* SnTeS4 (space group #10): r²SCAN+D3(BJ) (remark: doubtful) hole conductivity effective mass (directional harmonic mean) 0.578 m_0
* C18H10Cl2O2S2 (space group #14): r²SCAN+D3(BJ)-ATM hole conductivity effective mass (directional harmonic mean) 2.885 m_0
* MgGa2Se2S2 (space group C2), on the lattice of MgAl2Se2S2: DFT (PBEsol) (remark: doubtful) hole conductivity effective mass (directional harmonic mean) 0.476 m_0
* CuNCO (space group #63), under 8 GPa pressure: TASK hole conductivity effective mass (directional harmonic mean) 1.012 m_0
* ThCs2Br6 (space group #225): DFT (r2SCAN) (remark: doubtful) hole conductivity effective mass (directional harmonic mean) 1.625 m_0
* C10H8Br2F2N2Pt (space group P-1), at 0.5 GPa: r²SCAN+D3(BJ) (remark: doubtful) hole conductivity effective mass (directional harmonic mean) 4.259 m_0
* AuKH2S2 (space group #6): DFT (PBEsol) (remark: doubtful) hole conductivity effective mass (directional harmonic mean) 0.300 m_0
* SnAuYS3 (space group #63), +0.75% biaxial strain parallel to (001): DFT (PBEsol) hole conductivity effective mass (directional harmonic mean) 0.340 m_0, E_strained − E_unstrained 0.591 meV atom⁻¹, mean in-plane stress (negative in compression) 0.600 GPa
* AlNa2F5 (space group #71): DFT (PBEsol) (remark: doubtful) hole conductivity effective mass (directional harmonic mean) 3.324 m_0
* PdBaSe2O6 (space group #15): DFT (r2SCAN) hole conductivity effective mass (directional harmonic mean) 1.926 m_0
* SeS (space group P1), +3% biaxial strain in the (001) plane, other dimensions held: r²SCAN+D3(BJ) (remark: doubtful: it relaxed to a cell whose proportions differ from the given one's by over 8%) hole conductivity effective mass (directional harmonic mean) 0.681 m_0, E_strained − E_unstrained 2.526 meV atom⁻¹, mean in-plane stress (negative in compression) 0.570 GPa
* HgF (space group #139): r²SCAN+D3(BJ) hole conductivity effective mass (directional harmonic mean) 3.822 m_0